Relaxed structures from a DFT study of these cases:
- (2,4-dimethylpentadienyl)(ethylcyclopentadienyl)ruthenium adsorbed on a full inhibitor layer of acetic acid (bound by AcOH → C2H3O2* + ½ H2; 6.7 per nm²) on bare Cu(111)
- the reaction [C2H3O2]* + Ru(EtCp)(dmpd) → dmpd* + [C2H3O2]Ru(EtCp)* (Ru(EtCp)(dmpd) = (2,4-dimethylpentadienyl)(ethylcyclopentadienyl)ruthenium) at a full inhibitor layer of acetic acid (bound by AcOH → C2H3O2* + ½ H2; 6.7 per nm²) on bare Cu(111)
- (2,4-dimethylpentadienyl)(ethylcyclopentadienyl)ruthenium adsorbed on a full inhibitor layer of acetic acid (bound by AcOH → C2H3O2* + ½ H2; 6.7 per nm²), less one molecule per cell, on bare Cu(111)

They can include metastable forms and reference structures, such as a clean host or a free molecule. Learned potentials proposed many of the starting structures, and made any amorphous part.

A slab (C32Cu108H47O18Ru), relaxed in r2SCAN+rVV10 with the first 54 atoms held:
206
Lattice="13.0813 0 0 -6.5407 11.3288 0 0 0 30" pbc="T T F"
Cu 2.907 0 6
Cu 7.267 0 6
Cu 11.628 0 6
Cu 0.727 1.259 6
Cu 5.087 1.259 6
Cu 9.448 1.259 6
Cu -1.454 2.518 6
Cu 2.907 2.518 6
Cu 7.267 2.518 6
Cu 0.727 3.776 6
Cu 5.087 3.776 6
Cu 9.448 3.776 6
Cu -1.454 5.035 6
Cu 2.907 5.035 6
Cu 7.267 5.035 6
Cu -3.634 6.294 6
Cu 0.727 6.294 6
Cu 5.087 6.294 6
Cu -1.454 7.553 6
Cu 2.907 7.553 6
Cu 7.267 7.553 6
Cu -3.634 8.811 6
Cu 0.727 8.811 6
Cu 5.087 8.811 6
Cu -5.814 10.07 6
Cu -1.453 10.07 6
Cu 2.907 10.07 6
Cu 1.454 0 8.056
Cu 5.814 0 8.056
Cu 10.174 0 8.056
Cu -0.727 1.259 8.056
Cu 3.634 1.259 8.056
Cu 7.994 1.259 8.056
Cu 1.454 2.518 8.056
Cu 5.814 2.518 8.056
Cu 10.174 2.518 8.056
Cu -0.727 3.776 8.056
Cu 3.634 3.776 8.056
Cu 7.994 3.776 8.056
Cu -2.907 5.035 8.056
Cu 1.454 5.035 8.056
Cu 5.814 5.035 8.056
Cu -0.727 6.294 8.056
Cu 3.634 6.294 8.056
Cu 7.994 6.294 8.056
Cu -2.907 7.553 8.056
Cu 1.454 7.553 8.056
Cu 5.814 7.553 8.056
Cu -5.087 8.811 8.056
Cu -0.727 8.811 8.056
Cu 3.634 8.811 8.056
Cu -2.907 10.07 8.056
Cu 1.454 10.07 8.056
Cu 5.814 10.07 8.056
Cu 6.505 1.236 10.058
Cu 10.903 1.217 10.128
Cu 0.011 2.502 10.133
Cu 8.743 2.495 10.079
Cu 2.154 3.743 10.095
Cu 6.527 3.758 10.057
Cu 10.886 3.773 10.127
Cu -0.024 5.012 10.136
Cu 4.362 5.015 10.088
Cu 8.706 5.001 10.117
Cu -2.196 6.277 10.116
Cu 2.147 6.289 10.11
Cu 6.532 6.278 10.108
Cu -0.004 7.547 10.082
Cu 4.342 7.512 10.103
Cu -4.356 7.553 10.092
Cu -2.189 8.81 10.135
Cu 2.189 8.784 10.076
Cu 6.562 8.794 10.097
Cu -0.024 10.053 10.076
Cu 4.353 10.063 10.09
Cu -2.21 11.318 10.147
Cu 2.18 11.316 10.084
Cu 2.171 1.251 10.157
Cu 4.34 2.498 10.152
Cu -4.373 10.061 10.17
Cu 6.54 11.311 10.155
Cu 7.261 0.02 12.038
Cu 7.267 2.472 11.993
Cu 2.903 5.039 12.024
Cu 5.077 8.767 12.02
Cu 9.448 1.223 12.146
Cu 11.613 2.489 12.088
Cu 5.099 3.774 12.125
Cu 7.245 4.952 12.104
Cu 0.719 6.299 12.14
Cu 9.414 6.258 12.098
Cu -1.427 7.538 12.099
Cu 7.262 7.51 12.117
Cu 0.744 8.83 12.057
Cu 2.913 10.033 12.086
Cu 2.886 0.005 12.195
Cu 0.681 1.256 12.193
Cu 5.115 1.264 12.177
Cu 2.913 2.555 12.196
Cu 9.428 3.719 12.195
Cu 0.695 3.786 12.194
Cu -1.525 4.992 12.198
Cu 5.063 6.301 12.173
Cu 2.913 7.505 12.19
Cu -3.583 8.791 12.18
Cu 7.246 10.005 12.206
Cu -1.42 10.066 12.167
Cu 5.058 11.283 12.218
O 1.726 9.634 13.75
O 8.214 6.733 13.831
O -0.282 7.069 13.845
O 6.187 4.218 13.852
O 2.742 0.135 14.139
O 5.519 1.123 14.104
O 0.771 1.213 14.145
O 9.021 1.268 14.059
O 3.069 3.223 14.093
O 9.104 3.514 14.138
O 1.076 4.258 14.104
O 6.834 9.565 14.124
O -1.147 10.207 14.104
O 4.853 10.623 14.116
O -1.646 5.33 14.194
O 5.18 6.188 14.183
O 2.751 7.704 14.219
O -3.486 8.462 14.159
C 8.847 2.383 14.638
C 2.171 3.928 14.64
C 5.75 5.158 14.606
C -0.947 6.278 14.608
C -4.209 7.54 14.585
C 2.163 8.747 14.571
C 1.77 0.69 14.717
C 5.739 9.903 14.658
C -1.091 11.326 14.679
H 7.143 2.415 15.829
H 2.873 5.476 15.875
H 5.033 8.33 15.854
C 8.221 2.339 15.997
C 2.457 4.472 16.012
C 1.91 9.034 16.019
C 5.443 9.332 16.02
H -1.642 3.582 16.064
C 5.958 4.981 16.081
C -0.873 6.575 16.077
C 8.764 7.295 16.059
C 1.781 0.725 16.218
H -1.225 7.597 16.235
H 0.83 9.029 16.175
H 2.269 10.041 16.244
C -1.066 11.324 16.185
H 7.03 4.943 16.275
H 9.143 6.291 16.265
H 7.712 7.311 16.344
H 10.899 0.993 16.367
H 5.54 4.022 16.389
H 0.172 6.534 16.39
H 8.436 1.396 16.491
H 3.183 3.853 16.533
H 4.707 9.933 16.549
H -0.029 11.249 16.518
H 2.781 0.545 16.603
H 5.063 0.926 16.572
H 1.385 1.674 16.576
H 8.562 3.163 16.618
H 1.536 4.549 16.585
H 5.5 5.793 16.642
H -3.759 8.038 16.624
H 6.356 9.236 16.605
H -1.62 10.466 16.565
H -5.428 11.271 16.586
H -1.47 5.874 16.656
H 2.389 8.299 16.663
C -1.298 2.963 16.883
C 11.489 1.587 17.05
C -0.467 3.37 17.975
H -0.073 4.363 18.141
C 12.136 1.135 18.246
H 9.554 5.227 18.208
H 12.125 0.125 18.632
C -0.235 2.238 18.825
Ru 10.71 2.685 18.827
H 8.291 4.054 18.765
C 9.327 4.363 18.828
H 8.746 0.627 18.923
H 2.512 2.567 18.905
H 7.98 2.263 19.016
H 2.164 0.858 19.153
C 8.848 1.661 19.246
C 2.117 1.843 19.621
H -1.81 6.013 19.623
C 0.678 2.192 20.009
C 10.043 4.312 20.062
H 2.769 1.837 20.496
C 9.59 1.836 20.454
H 0.659 3.162 20.515
C -2.172 5.465 20.494
H 3.599 11.099 20.624
H 0.302 1.458 20.727
C 10.068 3.122 20.853
H -1.313 5.137 21.081
H -2.752 6.166 21.102
C 10.026 0.645 21.265
H 10.718 3.141 21.725
H 10.97 0.822 21.783
H 9.267 0.402 22.015

A slab (C18Cu108H27O18), relaxed in r2SCAN+rVV10 with the first 54 atoms held:
171
Lattice="13.0813 0 0 -6.5407 11.3288 0 0 0 25" pbc="T T F"
Cu 2.907 0 6
Cu 7.267 0 6
Cu 11.628 0 6
Cu 0.727 1.259 6
Cu 5.087 1.259 6
Cu 9.448 1.259 6
Cu -1.454 2.518 6
Cu 2.907 2.518 6
Cu 7.267 2.518 6
Cu 0.727 3.776 6
Cu 5.087 3.776 6
Cu 9.448 3.776 6
Cu -1.454 5.035 6
Cu 2.907 5.035 6
Cu 7.267 5.035 6
Cu -3.634 6.294 6
Cu 0.727 6.294 6
Cu 5.087 6.294 6
Cu -1.454 7.553 6
Cu 2.907 7.553 6
Cu 7.267 7.553 6
Cu -3.634 8.811 6
Cu 0.727 8.811 6
Cu 5.087 8.811 6
Cu -5.814 10.07 6
Cu -1.453 10.07 6
Cu 2.907 10.07 6
Cu 1.454 0 8.056
Cu 5.814 0 8.056
Cu 10.174 0 8.056
Cu -0.727 1.259 8.056
Cu 3.634 1.259 8.056
Cu 7.994 1.259 8.056
Cu 1.454 2.518 8.056
Cu 5.814 2.518 8.056
Cu 10.174 2.518 8.056
Cu -0.727 3.776 8.056
Cu 3.634 3.776 8.056
Cu 7.994 3.776 8.056
Cu -2.907 5.035 8.056
Cu 1.454 5.035 8.056
Cu 5.814 5.035 8.056
Cu -0.727 6.294 8.056
Cu 3.634 6.294 8.056
Cu 7.994 6.294 8.056
Cu -2.907 7.553 8.056
Cu 1.454 7.553 8.056
Cu 5.814 7.553 8.056
Cu -5.087 8.811 8.056
Cu -0.727 8.811 8.056
Cu 3.634 8.811 8.056
Cu -2.907 10.07 8.056
Cu 1.454 10.07 8.056
Cu 5.814 10.07 8.056
Cu 6.507 1.24 10.057
Cu 10.898 1.217 10.132
Cu 0.011 2.501 10.134
Cu 4.336 2.496 10.141
Cu 8.741 2.494 10.088
Cu 2.154 3.743 10.095
Cu 6.531 3.753 10.053
Cu 10.885 3.772 10.122
Cu -0.024 5.012 10.132
Cu 4.363 5.017 10.085
Cu 8.708 5.004 10.114
Cu -2.197 6.28 10.115
Cu 2.148 6.289 10.106
Cu 6.532 6.279 10.107
Cu -0.004 7.548 10.081
Cu 4.344 7.511 10.107
Cu -4.356 7.554 10.093
Cu -2.188 8.81 10.139
Cu 2.19 8.784 10.077
Cu 6.562 8.795 10.097
Cu -0.026 10.053 10.076
Cu 4.352 10.061 10.088
Cu -2.212 11.316 10.148
Cu 2.182 11.318 10.089
Cu 2.17 1.249 10.163
Cu -4.371 10.062 10.173
Cu 6.54 11.311 10.155
Cu 7.258 0.019 12.031
Cu 7.27 2.467 12.011
Cu 2.904 5.039 12.024
Cu 5.076 8.766 12.022
Cu 11.611 2.487 12.082
Cu 5.092 3.771 12.101
Cu 7.245 4.953 12.087
Cu 0.724 6.301 12.13
Cu 9.412 6.261 12.099
Cu -1.424 7.538 12.104
Cu 7.26 7.508 12.119
Cu 0.745 8.833 12.058
Cu 2.908 10.036 12.089
Cu 2.885 0.007 12.21
Cu 9.434 1.225 12.176
Cu 0.681 1.254 12.2
Cu 5.109 1.265 12.163
Cu 2.913 2.556 12.199
Cu 9.423 3.721 12.19
Cu 0.699 3.787 12.191
Cu -1.524 4.992 12.184
Cu 5.066 6.297 12.188
Cu 2.917 7.504 12.187
Cu -3.58 8.792 12.182
Cu 7.251 10.002 12.204
Cu -1.421 10.069 12.175
Cu 5.057 11.282 12.206
O 6.243 4.192 13.792
O 8.244 6.718 13.834
O -0.282 7.076 13.839
O 1.735 9.626 13.757
O 5.539 1.157 14.081
O 9.131 1.31 14.125
O 3.071 3.207 14.106
O 9.185 3.557 14.146
O 1.086 4.258 14.1
O 6.859 9.559 14.129
O -1.132 10.241 14.112
O 4.848 10.556 14.075
O 2.739 0.14 14.162
O 0.762 1.206 14.157
O -1.624 5.316 14.169
O 5.195 6.122 14.211
O 2.759 7.692 14.213
O -3.473 8.461 14.16
C 5.783 5.087 14.589
C -0.911 6.247 14.595
C -4.194 7.538 14.588
C 2.169 8.732 14.572
C 5.748 9.874 14.644
C 5.494 0.038 14.67
C 1.757 0.68 14.734
C 9.093 2.433 14.706
C 2.163 3.9 14.652
H 4.96 8.362 15.869
C 5.996 4.822 16.048
H 2.801 5.408 15.972
C 1.914 9.007 16.021
C 5.445 9.333 16.016
C 2.409 4.389 16.055
C -0.78 6.475 16.07
C 8.76 7.314 16.065
C 5.596 0.064 16.172
C 1.742 0.68 16.239
C 8.891 2.414 16.199
H 7.072 4.812 16.234
H 0.833 9.027 16.17
H 5.615 3.827 16.281
H 9.219 6.353 16.307
H 0.277 6.541 16.325
H 7.703 7.248 16.323
H -1.238 7.438 16.309
H 2.297 10 16.259
H 6.654 0.03 16.445
H 7.818 2.343 16.39
H 2.753 0.624 16.636
H 5.174 0.989 16.561
H 9.374 1.542 16.635
H 1.221 1.56 16.614
H 9.267 3.331 16.649
H 3.143 3.767 16.562
H 1.477 4.423 16.615
H -1.259 5.678 16.634
H -3.84 8.114 16.622
H 6.36 9.177 16.583
H 4.764 9.99 16.551
H -1.446 10.526 16.601
H -5.348 11.124 16.569
H 5.512 5.575 16.666
H 2.371 8.253 16.659

A slab (C32Cu108H47O18Ru), relaxed in r2SCAN+rVV10 with the first 54 atoms held:
206
Lattice="13.0813 0 0 -6.5407 11.3288 0 0 0 30" pbc="T T F"
Cu 2.907 0 6
Cu 7.267 0 6
Cu 11.628 0 6
Cu 0.727 1.259 6
Cu 5.087 1.259 6
Cu 9.448 1.259 6
Cu -1.454 2.518 6
Cu 2.907 2.518 6
Cu 7.267 2.518 6
Cu 0.727 3.776 6
Cu 5.087 3.776 6
Cu 9.448 3.776 6
Cu -1.454 5.035 6
Cu 2.907 5.035 6
Cu 7.267 5.035 6
Cu -3.634 6.294 6
Cu 0.727 6.294 6
Cu 5.087 6.294 6
Cu -1.454 7.553 6
Cu 2.907 7.553 6
Cu 7.267 7.553 6
Cu -3.634 8.811 6
Cu 0.727 8.811 6
Cu 5.087 8.811 6
Cu -5.814 10.07 6
Cu -1.453 10.07 6
Cu 2.907 10.07 6
Cu 1.454 0 8.056
Cu 5.814 0 8.056
Cu 10.174 0 8.056
Cu -0.727 1.259 8.056
Cu 3.634 1.259 8.056
Cu 7.994 1.259 8.056
Cu 1.454 2.518 8.056
Cu 5.814 2.518 8.056
Cu 10.174 2.518 8.056
Cu -0.727 3.776 8.056
Cu 3.634 3.776 8.056
Cu 7.994 3.776 8.056
Cu -2.907 5.035 8.056
Cu 1.454 5.035 8.056
Cu 5.814 5.035 8.056
Cu -0.727 6.294 8.056
Cu 3.634 6.294 8.056
Cu 7.994 6.294 8.056
Cu -2.907 7.553 8.056
Cu 1.454 7.553 8.056
Cu 5.814 7.553 8.056
Cu -5.087 8.811 8.056
Cu -0.727 8.811 8.056
Cu 3.634 8.811 8.056
Cu -2.907 10.07 8.056
Cu 1.454 10.07 8.056
Cu 5.814 10.07 8.056
Cu 6.51 1.24 10.07
Cu 10.891 1.239 10.088
Cu 0.02 2.497 10.131
Cu 4.345 2.495 10.149
Cu 8.729 2.505 10.077
Cu 2.164 3.744 10.092
Cu 6.539 3.746 10.08
Cu 10.888 3.777 10.122
Cu -0.016 5.004 10.124
Cu 4.366 5.019 10.083
Cu 8.692 5.001 10.1
Cu -2.181 6.276 10.076
Cu 2.161 6.294 10.097
Cu 6.522 6.286 10.13
Cu -0.008 7.537 10.057
Cu 8.695 7.557 10.088
Cu -2.207 8.805 10.133
Cu 2.191 8.8 10.088
Cu 4.349 10.04 10.115
Cu -0.03 10.052 10.062
Cu -6.516 11.306 10.136
Cu -2.208 11.316 10.138
Cu 2.182 11.31 10.09
Cu 2.177 1.252 10.162
Cu 4.351 7.539 10.152
Cu 6.534 8.795 10.163
Cu -4.376 10.05 10.177
Cu 7.288 2.437 12.044
Cu 2.898 5.038 12.023
Cu 9.441 6.251 12.013
Cu 0.721 8.818 12.025
Cu 0.707 11.283 12.03
Cu 11.606 0.009 12.085
Cu 9.486 1.247 12.124
Cu 11.62 2.49 12.085
Cu 5.123 3.756 12.105
Cu 7.263 4.977 12.131
Cu 0.712 6.291 12.101
Cu -1.45 7.525 12.072
Cu 5.109 1.247 12.187
Cu 0.69 1.258 12.224
Cu 2.927 2.56 12.203
Cu 0.705 3.782 12.18
Cu 9.447 3.766 12.177
Cu -1.51 4.989 12.193
Cu 5.022 6.292 12.174
Cu 2.845 7.537 12.174
Cu 7.27 7.481 12.177
Cu -3.625 8.755 12.2
Cu 5.053 8.822 12.172
Cu -1.437 10.044 12.154
Cu 7.236 10.04 12.245
Cu 2.874 10.078 12.162
Cu -3.644 11.315 12.177
O -0.331 7.131 13.743
O 8.348 1.622 13.784
O 6.214 4.208 13.842
O 2.827 0.11 14.11
O 5.46 1.101 14.132
O 3.091 3.242 14.111
O 1.102 4.28 14.072
O 7.719 6.968 14.08
O 2.493 7.693 14.111
O -3.432 8.116 14.087
O 5.063 8.921 14.121
O 2.38 9.94 14.074
O -0.987 10.183 14.058
O 0.909 1.275 14.18
O 9.148 3.675 14.171
O -1.574 5.331 14.191
O 4.917 6.003 14.155
O 7.119 9.79 14.221
C 8.602 2.617 14.555
C 5.598 5.053 14.59
C -0.863 6.287 14.559
C 8.786 7.376 14.632
C 1.906 0.716 14.717
C 2.157 3.899 14.655
C 2.425 8.821 14.666
C 6.106 9.256 14.742
C -1.001 11.293 14.668
H 11.329 0.688 15.143
H -0.583 2.788 15.743
H 10.786 3.019 15.82
H 9.528 5.888 15.903
H 7.102 2.324 15.981
C 8.185 2.449 15.978
C -0.57 6.528 16.004
C 9.069 6.875 16.021
C 2.316 4.307 16.094
C 5.731 4.855 16.069
H 2.637 5.353 16.095
H 0.513 6.529 16.127
C 2.038 0.789 16.212
C 11.431 0.987 16.191
C 2.349 8.853 16.169
C 6.119 8.951 16.215
C -0.871 11.217 16.167
C 11.606 2.495 16.311
H 5.422 3.84 16.322
H 6.783 4.954 16.338
H -0.929 7.526 16.267
H 6.008 7.871 16.328
H 8.627 1.536 16.376
H 0.16 10.946 16.408
H 3.034 1.156 16.459
H -3.317 7.531 16.539
H 1.302 8.751 16.465
H 2.723 9.806 16.542
H -1.526 10.432 16.546
H 12.291 0.455 16.603
H 5.433 0.841 16.636
H 1.281 1.441 16.64
H 8.475 3.301 16.587
H 3.067 3.704 16.595
H 1.361 4.241 16.616
H 5.132 5.579 16.616
H -1.021 5.773 16.641
H 8.148 6.765 16.59
H 2.912 8.023 16.596
H -4.598 11.111 16.623
H 10.546 0.657 16.74
H 7.039 9.285 16.69
H 5.26 9.42 16.693
C -1.347 3.024 17.708
H 10.161 4.61 17.764
C -2.089 4.12 18.25
H 4.127 10.392 18.344
H 7.402 2.152 18.444
H 0.397 1.913 18.584
C -0.344 2.694 18.678
H 8.829 0.374 18.843
H 5.673 10.636 19.169
H 7.622 3.696 19.285
C 4.6 10.497 19.32
C 7.535 2.616 19.42
C -1.522 4.491 19.504
C 9.299 0.84 19.708
Ru 10.822 2.423 19.706
C -0.436 3.617 19.774
H 4.466 9.559 19.868
H 6.629 2.436 20.008
C 10.561 0.31 20.107
C 8.731 2.071 20.154
H -1.873 5.277 20.155
H 0.199 3.641 20.646
H 12.352 0.595 21.215
C 11.314 0.917 21.159
C 9.333 2.822 21.21
H 8.962 3.84 21.305
H 10.879 1.106 22.13
H 9.57 2.37 22.163

A slab (C32Cu108H47O18Ru), relaxed in r2SCAN+rVV10 with the first 54 atoms held:
206
Lattice="13.0813 0 0 -6.5407 11.3288 0 0 0 30" pbc="T T F"
Cu 2.907 0 6
Cu 7.267 0 6
Cu 11.628 0 6
Cu 0.727 1.259 6
Cu 5.087 1.259 6
Cu 9.448 1.259 6
Cu -1.454 2.518 6
Cu 2.907 2.518 6
Cu 7.267 2.518 6
Cu 0.727 3.776 6
Cu 5.087 3.776 6
Cu 9.448 3.776 6
Cu -1.454 5.035 6
Cu 2.907 5.035 6
Cu 7.267 5.035 6
Cu -3.634 6.294 6
Cu 0.727 6.294 6
Cu 5.087 6.294 6
Cu -1.454 7.553 6
Cu 2.907 7.553 6
Cu 7.267 7.553 6
Cu -3.634 8.811 6
Cu 0.727 8.811 6
Cu 5.087 8.811 6
Cu -5.814 10.07 6
Cu -1.453 10.07 6
Cu 2.907 10.07 6
Cu 1.454 0 8.056
Cu 5.814 0 8.056
Cu 10.174 0 8.056
Cu -0.727 1.259 8.056
Cu 3.634 1.259 8.056
Cu 7.994 1.259 8.056
Cu 1.454 2.518 8.056
Cu 5.814 2.518 8.056
Cu 10.174 2.518 8.056
Cu -0.727 3.776 8.056
Cu 3.634 3.776 8.056
Cu 7.994 3.776 8.056
Cu -2.907 5.035 8.056
Cu 1.454 5.035 8.056
Cu 5.814 5.035 8.056
Cu -0.727 6.294 8.056
Cu 3.634 6.294 8.056
Cu 7.994 6.294 8.056
Cu -2.907 7.553 8.056
Cu 1.454 7.553 8.056
Cu 5.814 7.553 8.056
Cu -5.087 8.811 8.056
Cu -0.727 8.811 8.056
Cu 3.634 8.811 8.056
Cu -2.907 10.07 8.056
Cu 1.454 10.07 8.056
Cu 5.814 10.07 8.056
Cu 6.498 1.236 10.052
Cu 8.757 2.497 10.076
Cu 2.143 3.74 10.095
Cu 6.523 3.764 10.054
Cu -0.031 4.996 10.129
Cu 4.365 5.013 10.08
Cu 8.708 4.985 10.116
Cu -2.184 6.265 10.089
Cu 2.155 6.293 10.095
Cu 6.535 6.282 10.133
Cu -0.007 7.549 10.07
Cu 4.341 7.515 10.098
Cu 8.712 7.541 10.095
Cu -2.195 8.801 10.129
Cu 2.192 8.788 10.068
Cu 6.57 8.786 10.114
Cu -0.03 10.059 10.068
Cu 4.364 10.073 10.085
Cu -2.219 11.315 10.144
Cu 2.189 11.323 10.074
Cu 10.93 1.249 10.157
Cu 2.158 1.257 10.154
Cu -0.019 2.506 10.17
Cu 4.335 2.499 10.153
Cu 10.905 3.739 10.167
Cu -4.377 10.056 10.164
Cu 6.539 11.32 10.154
Cu 7.251 0.018 12.024
Cu 7.269 2.479 11.967
Cu 2.909 5.041 12.011
Cu 5.075 8.75 12.019
Cu 0.732 8.819 12.031
Cu 9.449 1.239 12.099
Cu 5.122 3.776 12.125
Cu 7.274 4.963 12.129
Cu 9.435 6.237 12.057
Cu 0.725 6.287 12.091
Cu -1.445 7.511 12.088
Cu 2.918 10.037 12.064
Cu 2.868 0.001 12.173
Cu 0.66 1.278 12.179
Cu 5.11 1.262 12.176
Cu 2.905 2.559 12.192
Cu 9.442 3.738 12.199
Cu 0.696 3.803 12.19
Cu -1.522 4.995 12.181
Cu 5.045 6.294 12.16
Cu 2.894 7.515 12.206
Cu 7.282 7.466 12.204
Cu -3.614 8.753 12.158
Cu 7.225 10.006 12.206
Cu -1.437 10.054 12.156
Cu 5.051 11.279 12.176
O 1.673 9.699 13.709
O -0.413 7.066 13.834
O 6.262 4.326 13.914
O 9.002 1.252 14.019
O 2.664 0.112 14.111
O 5.348 1.09 14.131
O 0.74 1.274 14.144
O 3.045 3.261 14.091
O 1.024 4.244 14.149
O -3.51 8.449 14.1
O -1.204 10.171 14.11
O 4.782 10.779 14.104
O 5.019 6.17 14.165
O 7.78 7.096 14.177
O 6.77 9.742 14.161
O 9.348 3.443 14.303
O 2.669 7.78 14.273
O -1.706 5.335 14.399
C 8.796 2.326 14.63
C 2.166 3.989 14.631
C 5.722 5.243 14.622
C 2.092 8.844 14.569
C 1.709 0.68 14.697
C -0.91 6.277 14.687
C -4.42 7.827 14.708
C 5.653 10.048 14.657
C -1.24 11.285 14.691
H 6.814 2.205 15.257
H -0.749 3.251 15.494
H 3.071 5.598 15.627
C 7.796 2.297 15.733
H 4.996 8.391 15.763
H 10.815 1.081 15.931
Cu 10.247 4.329 15.883
C 2.556 4.675 15.915
C 1.82 9.208 16
C 5.299 9.421 15.982
C 5.975 5.193 16.103
C -0.528 6.536 16.11
H 0.738 9.202 16.141
C 1.74 0.664 16.202
H 7.049 5.326 16.249
H 0.523 6.813 16.151
C -4.449 8.041 16.202
H 2.164 10.231 16.168
C -1.311 11.269 16.199
H 7.831 3.204 16.321
H -4.804 9.062 16.35
H 7.959 1.421 16.357
C -0.87 2.746 16.446
H 3.241 4.057 16.492
H 5.699 4.214 16.496
H 1.682 4.947 16.499
H -1.112 7.393 16.46
H 4.471 9.941 16.457
H -1.865 10.39 16.528
H 0.75 0.44 16.597
H 4.763 0.852 16.567
H 2.015 1.662 16.554
H 5.433 5.982 16.619
H -3.44 7.991 16.613
H 6.161 9.386 16.645
H -0.299 11.212 16.603
H -4.069 11.276 16.564
C 11.428 1.573 16.675
H -0.728 5.668 16.736
H 7.966 7.349 16.713
H 2.299 8.517 16.692
H -3.171 5.922 17.172
C -0.134 3.026 17.635
H 0.565 3.835 17.775
H 8.583 4.865 17.78
C 9.656 5.028 17.759
C 11.696 1.131 18.008
Ru 10.785 3.074 18.161
H 8.029 3.198 18.317
H 11.282 0.251 18.48
H -1.34 6.594 18.504
H 8.462 1.459 18.571
C -0.442 2.031 18.612
C 8.755 2.498 18.699
C -2.727 5.025 19.031
H 2.245 1.656 19.148
H 1.402 0.124 19.343
C -1.78 6.14 19.386
C 1.557 1.107 19.793
C 0.229 1.857 19.936
C 9.494 2.782 19.878
H -2.333 6.926 19.912
C 10.167 4.026 20.026
H -0.976 5.799 20.041
H 0.404 2.836 20.391
H 9.727 0.738 20.495
H -0.433 1.305 20.609
H 2.034 0.969 20.765
C 9.691 1.734 20.938
H -2.29 4.127 20.91
H 10.599 1.895 21.519
H 8.841 1.748 21.628
